Computed values

[HSE06] zinc-blende GaP (F-43m), Si on Ga's site next to Si on Ga's site, charge +1, spin 1/2, about C2v symmetry, nucleus: P with 1 Si at 2.27 Å and 3 Ga at 2.37 to 2.39 Å, 2.27 Å from the atom with the most spin, mean of 2 alike (remark: the isotropic part lacks core polarization): ³¹P Fermi contact hyperfine constant = 255 MHz, b(³¹P) (A∥ = a + 2b) = 14.6 MHz